Computed values

Formula  Space group  System  Method  Remark  Formation energy E_f [eV]
V  Im-3m, no. 229  neutral hydrogen interstitial defect, 32-atom supercell, elemental reference states  LAK  doubtful: it includes the strain energy of another functional's geometry  -0.3
HfZrSi2O8  I-4m2  neutral O vacancy (site 2 of 2), 36-atom cell, from the pure elements  DFT (PBE)  doubtful: it includes the strain energy of another functional's geometry  5.3
wurtzite MgO  P63mc, no. 186  neutral oxygen self-interstitial, 48-atom cell, O-rich growth conditions  DFT (PBEsol)  -  1.2
cubic perovskite BaHfS3  -  neutral hafnium antisite on the barium site, 40-atom supercell, elemental reference states  PET-MAD-S 1.6 (machine-learned potential)  -  7.4